Computed values

ordered In0.5Ga0.5P0.5Sb0.5 (R3m, rhombohedral), +1.5% [11-20] uniaxial strain by SevenNet-l3i5+D3(BJ) (machine-learned potential) → cell volume per atom 27.2 Å3/atom
Nb2MoIr3Co6 (Pmmm, orthorhombic), +1.2% biaxial strain parallel to (001) by r²SCAN (remark: doubtful) → cell volume per atom 13.0 Å3/atom